We ran transition-state theory on r2SCAN+rVV10 on the reaction Ru(tmm)(CO)3 → Ru(tmm)(CO)2* + CO* (Ru(tmm)(CO)3 = tricarbonyl(trimethylenemethane)ruthenium) at a full inhibitor layer of phenylphosphonic acid (bound by PhPO3H2 → PC6H6O3* + ½ H2; 1.9 per nm²) on bare Ru(0001) (1.57 nm² cell, gas at 10 Pa) (remark: not checked against measurements; from a constrained structure, not a true saddle; the inhibitors move aside, over an unknown barrier; the top may be a constrained point on the way into the layer; with estimated vibrations) and found that its lg(A/s⁻¹) for the forward reaction of the adsorbed reactant, T = 250 °C is 12.8.